compound  system  functional  remark  result
amorphous InGaZnO4 of low density (4.75 g/cm³)  O atom (bonded to 1 In, 1 Ga and 2 Zn; 2.70 Å from the defect) at interstitial H (charge -1; as H on metal; nearest metals Zn at 1.6 Å, In at 2.1 Å, Zn at 2.1 Å, Ga at 3.0 Å and In at 3.2 Å)  HSE06 on r2SCAN geometries  such values missed their lab check; a learned potential made the glass; usually not the lowest form at this charge  nuclear quadrupole coupling constant C_Q of ¹⁷O 3.07 MHz
amorphous 5:1:3 indium-gallium-zinc oxide  O atom (bonded to 2 In, 1 Ga and 1 Zn; 2.83 Å from the defect) at interstitial H (charge -1; as a hydroxyl; nearest metals Ga at 2.4 Å, In at 2.4 Å, In at 2.7 Å, Ga at 2.9 Å and In at 2.9 Å)  LAK on r2SCAN geometries  such values missed their lab check; a learned potential made the glass; the structure isn't a minimum in HSE06; metals trap two of the electrons, and in HSE06 such forms are almost never as stable as charge +1; includes a lasting rearrangement of the glass  nuclear quadrupole coupling constant C_Q of ¹⁷O 3.91 MHz
amorphous In2O3  O atom (bonded to 3 In; 3.98 Å from the defect) at interstitial H (charge +1; as a hydroxyl; nearest metals In at 2.7 Å, In at 2.7 Å, In at 2.8 Å, In at 3.1 Å and In at 3.3 Å)  r²SCAN  such values missed their lab check; a learned potential made the glass; includes a lasting rearrangement of the glass  nuclear quadrupole coupling constant C_Q of ¹⁷O 4.51 MHz; EFG asymmetry parameter η 0.68
amorphous In-Ga-O with In:Ga = 3:1  O atom (bonded to 2 In and 1 Ga at 1.83 to 2.07 Å), pristine structure from quench run 4  LAK on r2SCAN geometries  such values missed their lab check; a learned potential made the glass  nuclear quadrupole coupling constant C_Q of ¹⁷O 5.21 MHz
amorphous In-Zn-O with In:Zn = 5:1  O atom (bonded to 1 In and 2 Zn at 1.87 to 2.07 Å), pristine structure from quench run 2  r2SCAN with semicore states  such values missed their lab check; a learned potential made the glass  nuclear quadrupole coupling constant C_Q of ¹⁷O 5.03 MHz
amorphous 2:1:1 indium-gallium-zinc oxide  O atom (bonded to 2 In and 1 Zn; 3.20 Å from the defect) at an O vacancy (charge +2; the missing O was bonded to 2 In, 1 Ga and 1 Zn; nearest metals In at 2.1 Å, Zn at 2.4 Å, Ga at 2.4 Å, In at 2.7 Å and In at 3.5 Å)  HSE06 on r2SCAN geometries  such values missed their lab check; a learned potential made the glass; the structure isn't a minimum in HSE06  nuclear quadrupole coupling constant C_Q of ¹⁷O 6.66 MHz
amorphous 4:1:1 indium-gallium-zinc oxide  O atom (bonded to 1 In, 1 Ga and 1 Zn; 3.08 Å from the defect) at an O vacancy (charge 0; the missing O was bonded to 1 In, 1 Ga and 2 Zn; nearest metals Ga at 1.6 Å, In at 1.7 Å, Zn at 2.4 Å, Zn at 2.5 Å and Zn at 3.5 Å)  HSE06 on r2SCAN geometries  such values missed their lab check; a learned potential made the glass  nuclear quadrupole coupling constant C_Q of ¹⁷O -3.88 MHz
amorphous 1:1:2 indium-gallium-zinc oxide  O atom (bonded to 1 Ga and 2 Zn at 1.80 to 1.96 Å), pristine structure from quench run 2  r²SCAN  such values missed their lab check; a learned potential made the glass; the sign means little, as η is near 1  nuclear quadrupole coupling constant C_Q of ¹⁷O 4.42 MHz; EFG asymmetry parameter η 0.99
amorphous 3:1:1 indium-gallium-zinc oxide  O atom (bonded to 2 In and 1 Zn; 3.21 Å from the defect) at an O vacancy (charge +2; the missing O was bonded to 2 In and 2 Zn; nearest metals Zn at 2.2 Å, In at 2.4 Å, In at 2.5 Å, Zn at 2.7 Å and Ga at 3.4 Å)  r²SCAN  such values missed their lab check; a learned potential made the glass  nuclear quadrupole coupling constant C_Q of ¹⁷O 4.24 MHz; EFG asymmetry parameter η 0.62
amorphous In-Zn oxide (In:Zn = 1:3)  O atom (bonded to 3 Zn; 3.32 Å from the defect) at interstitial H (charge -1; as H on metal; nearest metals Zn at 1.7 Å, Zn at 1.7 Å, Zn at 2.6 Å, Zn at 2.6 Å and Zn at 2.7 Å)  r²SCAN  such values missed their lab check; a learned potential made the glass; usually not the lowest form at this charge; the sign means little, as η is near 1  nuclear quadrupole coupling constant C_Q of ¹⁷O -4.05 MHz; EFG asymmetry parameter η 1
amorphous 1:4:1 indium-gallium-zinc oxide  O atom (bonded to 2 Ga and 1 Zn; 3.92 Å from the defect) at interstitial H (charge -1; as a hydroxyl; nearest metals Ga at 2.4 Å, Ga at 2.4 Å, Ga at 2.4 Å, Ga at 2.5 Å and Ga at 2.8 Å)  HSE06 on r2SCAN geometries  such values missed their lab check; a learned potential made the glass; it may ionize in a larger cell; metals trap two of the electrons, and in HSE06 such forms are almost never as stable as charge +1  nuclear quadrupole coupling constant C_Q of ¹⁷O 4.92 MHz
amorphous In-Ga oxide (In:Ga = 1:1)  O atom (bonded to 3 In and 1 Ga at 1.93 to 2.25 Å), defect-free, quenched sample 3  HSE06 on r2SCAN geometries  such values missed their lab check; a learned potential made the glass  nuclear quadrupole coupling constant C_Q of ¹⁷O 2.58 MHz
Ga$_{2}$O$_{3}$ in the amorphous phase  O atom (bonded to 3 Ga; to 4 Ga without the defect; 3.66 Å from the defect) at an O vacancy (charge +2; the missing O was bonded to 2 Ga; nearest metals Ga at 2.4 Å, Ga at 2.7 Å, Ga at 3.0 Å, Ga at 3.3 Å and Ga at 3.5 Å)  r²SCAN  such values missed their lab check; a learned potential made the glass  nuclear quadrupole coupling constant C_Q of ¹⁷O 5.18 MHz; EFG asymmetry parameter η 0.32
amorphous In-Ga-Zn oxide (In:Ga:Zn = 1:3:2)  O atom (bonded to 2 Ga and 1 Zn; 2.93 Å from the defect) at an O vacancy (charge 0; the missing O was bonded to 2 Ga and 1 Zn; nearest metals Ga at 1.5 Å, Ga at 1.8 Å, Zn at 2.7 Å, Ga at 3.4 Å and Zn at 3.5 Å)  LAK on r2SCAN geometries  such values missed their lab check; a learned potential made the glass  nuclear quadrupole coupling constant C_Q of ¹⁷O 5.64 MHz